Simulation summary

OsAl (Pm-3m), Ta migration by the vacancy mechanism, on Al's site, paired with a vacancy of Al, rich limits set by the pure elements or spontaneous vacancies, ignoring other compounds by optB86b-vdW on r²SCAN geometries (remark: the same calculation in r2SCAN missed its lab check; diffusion in real samples may be far faster) → diffusion activation energy at the equilibrium vacancy concentration under Os-rich conditions 6.99 eV, diffusion activation energy at the equilibrium vacancy concentration under Al-rich conditions 7.72 eV
wurtzite gallium nitride (P63mc), fluorine substitutional on nitrogen complexed with a sulfur substitutional on nitrogen (FN–SN), total magnetic moment 1 μB for q = +2 and 0 μB for q = +1 by DD-r²SCAN + one-dimensional multiphonon theory with HSE06 coupling (remark: one charge is never the lowest (negative U); the pair isn't bound at some charges; from an extrapolated curve; such values missed their lab check badly, and real capture can be far faster) → direct NMP electron capture cross section, 300 K, charge state +2 3.3e-14 cm²
Al(hfac)(CH3) adsorbed on Al/Cu-terminated θ-CuAl2(101), hfac: hexafluoroacetylacetonate by rev-vdW-DF2 → closest Al(ads)–Cu(surf) contact 2.41 Å, shortest adsorbate-surface Al-Al bond length 2.97 Å, closest O(ads)–Al(surf) contact 1.96 Å, closest C(ads)–Al(surf) contact 2.15 Å, adsorbate Al–C bond length 1.95 Å, maximum Al-O bond length within the adsorbate 1.89 Å
interstitial H in amorphous In-Sn oxide (In:Sn = 9:1) by DD-PBE0 (remark: a learned potential made the glass; not checked against measurements) → s.d. across samples of the charge transition level (CTL) for +1/-1 (each charge at its own lowest-energy site, hydride-only data for charge -1) 0.12 eV